Crystal  System  Theory  Remark  Result
single Ag adatom at an A step (with a square microfacet) of Ir(111)  -  transition-state theory on PBEsol with r²SCAN+rVV10's prefactor  the same calculation in r2SCAN+rVV10 missed its lab check on barriers  step-down hop rate per path at 25 °C 1.6e+09 s⁻¹; step-down hop rate per path at 100 °C 6.1e+09 s⁻¹; step-down hop rate per path at 250 °C 2.8e+10 s⁻¹
hydroxylated monoclinic HfO2(001), with 7.6 bridging OH per nm², then modified (OH replaced by F: 0.9 per nm²)  recoil ejection of Hf from the surface, θ = 0° kick along the outward normal to Hf, 17.22 eV, anchored by 5 Hf-O and 1 Hf-F bonds, 1.75 Å below the highest atom, 1.06 nm² cell, 0 K, single trajectory  r²SCAN molecular dynamics  may be off, as the trajectory didn't conserve energy well  polar ejection angle θ of HfFO(OH) at the moment of escape 19 deg; in-plane translational energy of HfFO(OH) on leaving the surface 0.21 eV; KE_rot + KE_vib of HfFO(OH) as it clears the surface 1.92 eV; total kinetic energy of the slab atoms at the moment the HfFO(OH) comes clear 2.34 eV; displacement of the most displaced slab atom as the departing HfFO(OH) clears the surface 2.28 Å
amorphous ternary oxide containing indium and gallium in a mole ratio of 1 to 1  In atom (bonded to 6 O; to 5 O without the defect; 2.53 Å from the defect) at interstitial H (charge -1; as a hydroxyl; nearest metals In at 2.5 Å, In at 2.5 Å, In at 2.6 Å, In at 2.8 Å and Ga at 3.0 Å)  LAK on r²SCAN geometries  such values missed their lab check, which had only other elements; a learned potential made the glass; metals trap two of the electrons, and in HSE06 such forms are almost never as stable as charge +1; includes a lasting rearrangement of the glass  ¹¹⁵In C_Q 234 MHz
the reaction SiI3CH2CHCH2* → SiI2CH2CHCH2* + I* on Ni/Si-terminated NiSi(010) (axes b < a < c)  -  harmonic transition-state theory on RPBE//rev-vdW-DF2  -  log10 k$_f$(200 °C) in s⁻¹ 10.2; log10 k$_f$(300 °C) in s⁻¹ 10.7; log10 k$_f$(400 °C) in s⁻¹ 11.0; log10 k$_b$ (s⁻¹ per site, unit coverages) at 300 °C -1.6; log₁₀ of the surface reaction probability per collision from the gas phase at 300 °C -5.2
Ru(0001) with no preadsorbed species  band of the symmetric Si-C stretch of CH3 bonded to Ru and Si (one mode per cell) at the reacting site after the step SiHMe3 → SiMe3* + H*, cell covering 1.0 square nanometres  DFT-PBEsol  such values missed their lab check in r2SCAN+rVV10; the product may have lower forms  harmonic wavenumber 559 cm^-1
amorphous ternary oxide containing indium and zinc in a mole ratio of 1 to 1  O atom (bonded to 1 In and 2 Zn; 1.69 Å from the defect) at interstitial H (charge +1; as a hydroxyl; nearest metals Zn at 2.5 Å, Zn at 2.5 Å, In at 2.6 Å, Zn at 2.9 Å and Zn at 2.9 Å)  DFT (r2SCAN)  not checked against measurements; a learned potential made the glass; without the cell's charged background, about 0.2 eV higher per unit of positive charge; with the core hole its sign may differ  initial-state oxygen 1s core-electron binding energy minus its mean value in the film without defects 0.59 eV; change in the atom's initial-state O 1s binding energy on introducing the defect 0.63 eV
heavily doped GaP (F-43m) with 1.56% substitution of P by Se ([Se] = 3.9×10²⁰ cm⁻³)  neutral dopants in a periodic supercell, undoped r2SCAN lattice parameters, without SOC  DFT (r2SCAN)  not checked against measurements  carrier group velocity at the Fermi surface divided by that of the pristine host band, corrected for the array's zone folding 1.01; retained spectral weight (unfolded band, Fermi surface) 87 %; Se character of the band at the Fermi surface 2.6 %; percentage contribution of the replaced atom to the undoped band at the Fermi level 0.6 %
Ge3≡Ge• dangling bond near the SiO$_2$/Ge(001) interface  1.1 Å into the Ge from interface 2, total charge 0, reaction: Ge• + HF → Ge-F + H  r²SCAN+rVV10  one path at one site in one model; not checked against measurements  IS energy referenced to the separated reactants, neutral dangling bond and gas-phase HF -0.52 eV; FS energy referenced to the separated reactants, neutral dangling bond and gas-phase HF 1.30 eV; energy of the separated products relative to the separated reactants 1.43 eV
bilayer of a-Al$_2$O$_3$ on top of a-In$_3$GaZn$_2$O$_8$  O atom (bonded to 3 Al at 1.79 to 1.86 Å; 2.5 Å from the defect's centre; 4.6 Å into the amorphous Al2O3 from the interface) at an O vacancy (charge 0; 3.3 Å into the amorphous Al2O3 from the interface) in a stack  PBEsol ΔSCF on HSE06 geometries  atoms' shifts narrowly missed their lab check; one small model of the interface  oxygen 1s binding energy minus its average over the interior of the amorphous Al$_2$O$_3$ lacking the defect -0.42 eV; initial-state contribution to the O 1s core-level shift relative to the mean line position inside defect-free amorphous Al$_2$O$_3$ 0.10 eV; core-hole relaxation contribution to the O 1s chemical shift vs. the defect-free a-Al$_2$O$_3$ interior average -0.52 eV
amorphous In-Ga-Zn oxide (In:Ga:Zn = 2:3:1)  O atom (bonded to 1 In, 1 Ga and 1 Zn; 3.68 Å from the defect) at an O vacancy (charge +2; the missing O was bonded to 4 In; nearest metals In at 2.0 Å, In at 2.3 Å, In at 2.3 Å, In at 2.4 Å and Ga at 3.8 Å)  DFT (r2SCAN)  such values missed their lab check; a learned potential made the glass; includes a lasting rearrangement of the glass  electric quadrupole coupling constant C_Q of the O-17 nucleus 4.44 MHz; electric field gradient asymmetry parameter 0.73
tetragonal (P42/nmc) Hf0.5Zr0.5O2 with Mg on 6.25% of the cation sites and compensating vacancies on 3.12% of the O sites  clamped to the polar phase's (001) plane at +2% biaxial strain, in its own lowest orientation, one quasi-random Hf15Zr15Mg2O62 cell  r²SCAN+rVV10  not checked against measurements; the tetragonal cell is distorted, and is tetragonal only on average  theoretical bandgap energy (counting any defect levels) 4.6 eV
Mo(110) with no preadsorbed species  band of the Mo-C stretch of C bonded to three Mo and O (one mode per cell) at the reacting site after the step CoCp(CO)2 → Co(C5H5)(CO)* + CO*, cell covering 1.1 square nanometres  r²SCAN+rVV10  the product may have lower forms  mean length of the bonds involved in the stretch 2.189 Å; Cartesian IFC between the bonded atoms in the bond direction 7.4 eV/Å²; participation of the named motion in the band 59 %